DFT results

Within DFT-PBEsol, monoclinic CoRh in C2/m is found to have a total magnetic moment per atom of 0.86 μB per atom.
Within DFT-r2SCAN, RuCo6Ag3 in P3m1 (+1.2% uniaxial strain along [1-100]) is found to have a total magnetic moment per atom of 1.07 μB per atom.
rhombohedral Mn2Ba6N6O in R-3 was studied in DFT (LDA), where its total magnetic moment per atom equals 0.06 μB per atom.
Within DFT (LDA), tetragonal Ga2Au4FeMn in P4/mmm (using the MnFePt4Ga2 cell parameters) is found to have a total magnetic moment per atom of 0.73 μB per atom.
tetragonal Ni2Pd2CoFe5 in P4/mmm was studied in DFT-HSE06 (remark: doubtful: it relaxed to a cell whose proportions differ from the given one's by over 8%), where its total magnetic moment per atom equals 2.07 μB per atom.
Within BEEF-vdW, orthorhombic Sn2Co4LuLa3 in Amm2 (under 3 GPa) is found to have a total magnetic moment per atom of 0.18 μB per atom.
Within DFT-r2SCAN, hexagonal CsNiF3 in P63/mmc (spins alternating (0001) planes) is found to have a total magnetic moment per atom of 0.00 μB per atom. In experiments on CsNiF3 (phase not stated), the saturation moment per atom is 0.12 μB (4.2 K, not the form ordering near 2.7 K).
rhombohedral AgRuF6 in R-3 (uniaxial [0001] strain of +2.4%) was studied in DFT (LDA), where its total magnetic moment per atom equals 0.38 μB per atom.